r²SCAN gives the carbon–carbon complex (C$_{\mathrm{Si}}$–C$_{\mathrm{Si}}$) in beta-carborundum (3C polytype, charge +2, Cs symmetry, local vibrational mode: the highest of 6, mainly a stretch of C-C) (remark: the structure may be metastable in r2SCAN) a Δω$_{harm}$ (¹²C→¹³C at both defect C atoms) of -22.8 cm⁻¹ and a harmonic frequency shift on substituting ¹³C for ¹²C at a neighbouring site 1.48 Å from the defect C atom of -17.6 cm⁻¹. LAK on r²SCAN geometries gives an O atom (bonded to 2 In and 2 Ga; 3.52 Å from the defect) at an O vacancy holding two H (charge +2; as one H on metal and a hydroxyl; the missing O was bonded to 1 In and 2 Ga; nearest metals Ga at 1.9 Å, In at 2.2 Å, Ga at 2.5 Å, Ga at 2.8 Å and Ga at 3.6 Å) in In-Ga-O in the amorphous phase (In:Ga at. ratio 1:2) (remark: such values missed their lab check; a learned potential made the glass) an oxygen-17 quadrupolar coupling C_Q of 1.52 MHz. HSE06 ΔSCF gives a Ga atom (bonded to 3 O at 1.93 to 2.13 Å; 1.5 Å from the defect's centre; 3.8 Å into the β-Ga2O3 from the interface) at an O vacancy (charge 0; 3.1 Å into the β-Ga2O3 from the interface) in a stack of amorphous Al2O3 on β-Ga2O3(-201) (remark: atoms' shifts narrowly missed their lab check; one small model of the interface; the glass has partly ordered) a Ga 2p XPS binding-energy shift relative to the mean peak position in defect-free β-Ga$_{2}$O$_{3}$ of -1.04 eV. transition-state theory on HSE06-D3(BJ)//r²SCAN+rVV10 predicts that the reaction OH* + N2H4 → NHNH2* + H2O (surface group's replacement) on hydroxylated bixbyite In$_{2}$O$_{3}$(111) with 3.4 bridging OH/nm² (1.78 nm² cell) (remark: not checked against measurements; the barrier may be largely the molecule's release from another site; the products lie above the transition state) has a log₁₀ of the first-order rate constant for reaction from the adsorbed state, in s⁻¹, at 100 °C of 3.2, a log₁₀ of the first-order rate constant for reaction from the adsorbed state, in s⁻¹, at 200 °C of 5.4, a log₁₀ of the first-order rate constant for reaction from the adsorbed state, in s⁻¹, at 300 °C of 6.8 and a log₁₀ of the first-order rate constant for reaction from the adsorbed state, in s⁻¹, at 400 °C of 7.8. optB88-vdW//rev-vdW-DF2 predicts that the reaction Ru(cymene)(chd)* → Ru(cymene)* + chd* on Ru(10-15) precovered with 11.8 H per nm² (1.69 nm² cell, chd: 1,3-cyclohexadiene, cymene: p-cymene) (remark: the same calculation in rev-vdW-DF2 missed its lab check on clean surfaces' barriers; the barrier may be far too high, as the path may not begin at the reactant's lowest pose) has a transition-state energy referenced to the vapour-phase reactant of -2.90 eV and a ΔE$_{TS}$ relative to the clean surface (gas-phase reference for both) of 2.22 eV. transition-state theory on RPBE//r²SCAN+rVV10 predicts that the etch step (*Si)(*SiH)2Si(NH2) + HF(g) → (*Si)(*SiH)SiF(NH2) + *SiH2 (HF breaking the Si-Si chain bond) on Si(110), with one H on each top Si atom (1.25 nm² cell) (remark: r2SCAN+rVV10 missed its lab check on barriers) has a log10(r/s⁻¹) for barrier crossing per vacant site from the gas at 1 Torr and 25 °C of -27.2, a log10(r/s⁻¹) for barrier crossing per vacant site from the gas at 1 Torr and 250 °C of -14.5, a log10(r/s⁻¹) for barrier crossing per vacant site from the gas at 1 Torr and 600 °C of -7.7, a base-10 logarithm of the first-order rate constant in s⁻¹ for reaction of the adsorbed reactant at 25 °C of -22.0, a base-10 logarithm of the first-order rate constant in s⁻¹ for reaction of the adsorbed reactant at 250 °C of -7.3 and a base-10 logarithm of the first-order rate constant in s⁻¹ for reaction of the adsorbed reactant at 600 °C of 0.6. LAK on r²SCAN geometries gives a Zn atom (bonded to 4 O; 3.18 Å from the defect) at an O vacancy holding one H (charge +1; as H on metal; the missing O was bonded to 2 In and 2 Zn; nearest metals Zn at 2.0 Å, Zn at 2.0 Å, In at 2.2 Å, In at 2.9 Å and Zn at 3.2 Å) in In-Zn-O in the amorphous phase (In:Zn at. ratio 1:5) (remark: such values missed their lab check; a learned potential made the glass) a ⁶⁷Zn NQCC (C_Q) of 16.3 MHz. r²SCAN+rVV10 predicts that the etch reaction HfF4(s) + 4 NH3(g) → Hf(NH2)4(g) + 4 HF(g) of HfF$_{4}$(s) in C2/c has a net reaction energy per atom removed of 7.77 eV. binary-encounter-Bethe (BEB) theory on G0W0 levels//ωB97X-D3(BJ) predicts that gaseous Ru(MeCp) (name: (methylcyclopentadienyl)ruthenium) (remark: not checked against measurements) has an electron-impact total ionization cross section (TICS) at 50 eV of 24.2 Å², an electron-impact total ionization cross section (TICS) at 70 eV of 24.9 Å², an electron-impact total ionization cross section (TICS) at 100 eV of 23.8 Å², an electron-impact total ionization cross section (TICS) at 200 eV of 18.6 Å², an electron-impact total ionization cross section (TICS) at 500 eV of 10.9 Å² and an electron-impact total ionization cross section (TICS) at 1000 eV of 6.55 Å². r²SCAN+rVV10 gives the reaction SiH3(NSi2H6) → SiH3* + NSi2H6* (dissociative adsorption) on clean (100) surface of TiN (1.16 nm² cell) (remark: not checked against measurements; its electronic state is in doubt) an energy of the product at the best site found, relative to the separated reactants of -1.86 eV. optB88-vdW//rev-vdW-DF2 predicts that CHCCHCHC on Pt(111) (remark: the same calculation in rev-vdW-DF2 missed its lab check) has a formation energy referenced to gas-phase CH$_{4}$ and H$_{2}$ of 5.45 eV. PBEsol ΔSCF on r²SCAN+rVV10 geometries gives an F atom (in ClF, which has no bond to the surface; bonded to Cl) of reacted ClF3 (split into ClF2 (with no bond to the surface) and F (on H)) on AlN(0001) with 75% NH$_{2}$ and 25% NH$_{3}$ on the top-layer Al sites (coverage 1.00 per nm²) (remark: its lab check passed, but had no case like this; the slab has an unscreened polarization field; the slab's own field lowers the top's lines by roughly 0.55 eV against the substrate's; other products may be lower; less sure, as electrons probably drifted into a level that the hole pulls down) a F 1s BE (vs. E$_{vac}$ of the adsorbate-free surface, one-point calibration to experiment) of 688.14 eV. HSE06-D3(BJ)//r²SCAN+rVV10 gives the reaction O-SiH2(SiH3)* + H2O → O-SiH2(OH)* + SiH4 (co-reactant's ligand exchange; following O-H* + Si3H8 → O-SiH2(SiH3)* + SiH4; the grafted Si is bonded to one O of the surface) on α-cristobalite SiO$_{2}$(101) surface with 4.9 single silanol groups/nm² (1.63 nm² cell) a lowest unoccupied orbital energy of the slab on the vacuum scale after the step, once any gaseous product has left of -1.28 eV. r²SCAN predicts that Si-site B complexed with H in the vicinity of the interface between SiO$_{2}$ and basal-plane 4H-SiC (3.7 Å into the 4H-SiC from interface 1, the Si face, (0001), of 4H-SiC against SiO2) (remark: one site in one model; not checked against measurements) has a H binding energy at fixed charge state q = 0 (free-atom reference, positive = bound) of 3.95 eV, a H binding energy at fixed charge state q = -1 (free-atom reference, positive = bound) of 1.05 eV, a binding energy of H relative to the gas-phase atom (Fermi energy at the valence-band maximum of 4H-SiC, positive if favourable) of 3.95 eV, an energy cost of removing the bound H as a free atom with E$_{F}$ at mid-gap of 4H-SiC of 2.74 eV and an energy released on binding a free H atom with the Fermi level at the bottom of the 4H-SiC conduction band of 1.44 eV. r²SCAN on r²SCAN+rVV10 geometries predicts that substitutionally Re-doped HfS$_{2}$ (P-3m1, 11.1% of Hf sites, 1.7×10²¹ cm⁻³) (bulk layered crystal, periodic array of neutral dopants, at the undoped r2SCAN+rVV10 lattice, no spin-orbit coupling) (remark: not checked against measurements; one dopant per cell can't show mixed charge states) has a number of free charge carriers in the host bands per impurity atom of 0.00. rev-vdW-DF2 gives the transition state for diffusion of Cl into the Si-terminated tetragonal MoSi2(112) surface (1.2 Cl atoms/nm², between its most stable site up to 2.15 Å deep and that 2.15 to 4.3 Å deep) (remark: the saddle leads to a state with a displaced host atom) a lower of the two Cl vibrational frequencies perpendicular to the path (host atoms fixed) of 302 cm⁻¹ and a Cl vib. freq. (fixed host, higher of 2 modes ⊥ to path) of 387 cm⁻¹. CCSD(T)//ωB97X-D3(BJ) predicts that the gas-phase silylation WOF4 + SiHCl3 → WO(SiCl3)F3 + HF (remark: not checked against measurements) has an enthalpy change from reactants to products at 298 K of 129.7 kJ/mol. r²SCAN ΔSCF on HSE06 geometries predicts that a Hf atom (bonded to 5 O at 2.00 to 2.07 Å; 2.7 Å from the defect's centre; 2.1 Å into the amorphous HfO2 from the SiO2/HfO2 interface nearest the channel's lower face) at interstitial H (charge +1; 2.4 Å into the amorphous HfO2 from the SiO2/HfO2 interface nearest the channel's lower face) in a stack of HfO$_{2}$-on-SiO$_{2}$ dielectric stack on the (110) surface of silicon (remark: atoms' shifts narrowly missed their lab check; one small model of the interface; without the defect, a final state kept from drawing electrons into an empty level; a final state kept from drawing electrons into an empty level; the frozen core made Hf's shifts 21% too large in test molecules) has a Hf 4f binding energy shift with respect to the same atom without the defect of 0.64 eV. rev-vdW-DF2 predicts that the transfer of one hydrogen atom from a ligand of adsorbed Rh(acac)3 onto the Rh(100) surface to leave adsorbed Rh(CH$_{3}$C(O)CHC(CH$_{2}$)O)(acac)2 (acac: acetylacetonate) (remark: this method puts whole depositions too far uphill) has a reaction energy for separately adsorbed reactants and products of -1.94 eV. r²SCAN gives interstitial H atom in the vicinity of the a-ZrO$_{2}$/a-Al$_{2}$O$_{3}$ interface (1.9 Å into the amorphous ZrO2 from interface 2, bonded to 1 O at charge +1, bonded to 2 Zr at charge -1) (remark: one site in one model; the glass itself may hold the carrier; the same calculation in HSE06 missed its lab check) a thermodynamic transition level ε(+1/-1) relative to the valence band maximum of amorphous ZrO$_{2}$ of 3.16 eV. LC-ωPBE-D3(BJ)/SMD//B3LYP-D4 gives the oxidation of the Ge–Si bond in GeH$_{2}$(OH)-SiH$_{3}$ (a cluster model of SiGe) by aqueous H$_{2}$O$_{2}$ in the presence of HF (3 further explicit waters, etchant at 1 mol/L, its parts already together, multistep oxidation) (remark: this method missed its lab check; ωB97M-V's barriers for Ge and SiGe are far above those from measured etch rates) a Gibbs free energy of activation ΔG‡ at 25 °C for the greatest climb from the reactants or any previously reached minimum of 119.1 kJ/mol and a log10 of the reaction rate per bond in 1/s from the Eyring equation at 25 °C with the preassociated etchant complex at 1 M of -8.1. RPBE//rev-vdW-DF2 predicts that the reaction Al(acac)(CH3)* → Al(acac)* + CH3* on Al/Cu-terminated θ-CuAl2(101) (acac: acetylacetonate) has a forward activation barrier from the adsorbed reactant of 0.87 eV. r²SCAN+rVV10 gives gallium monosulfide in P6$_{3}$/mmc (β-GaS-type structure, in tension along [0001], other stresses relaxed) (remark: the structure may change to another form before the highest stress) a deformation energy ΔE at 4.4% strain in tension of 3.6 meV atom⁻¹, a deformation energy ΔE at 5% strain in tension of 4.5 meV atom⁻¹, a deformation energy ΔE at 5.6% strain in tension of 5.3 meV atom⁻¹, a deformation energy ΔE at 6.2% strain in tension of 6.3 meV atom⁻¹, a deformation energy ΔE at 6.7% strain in tension of 7.0 meV atom⁻¹ and a deformation energy ΔE at 7.5% strain in tension of 8.2 meV atom⁻¹. LAK on r²SCAN geometries gives an In atom (bonded to 6 O; 3.90 Å from the defect) at an O vacancy (charge +2; the missing O was bonded to 2 In and 1 Zn; nearest metals Zn at 2.2 Å, In at 2.3 Å, In at 2.4 Å, Zn at 2.7 Å and In at 3.0 Å) in amorphous InGaZnO_x (In/Ga/Zn molar ratio 3/1/2) (remark: such values missed their lab check, which had only other elements; a learned potential made the glass; includes a lasting rearrangement of the glass) a C_Q(¹¹⁵In) of -112 MHz.